DFT results

Q: What does r²SCAN+rVV10 give for a Cl atom (bonded to 3 Mo of the surface; one of 3 alike) of reacted SiHCl3 (split into SiH (on Mo) and 3 × Cl (on Mo)) on bare Mo(110) (coverage 0.89 per nm²) (remark: other products may be lower)?
A: The minimum adsorbate–substrate bond length d(Cl–Mo) is 2.49 angstrom, the longest Cl–Mo(surf) bond length is 2.58 angstrom and the vertical position with respect to the top non-H surface atom prior to adsorption is 1.9 angstrom.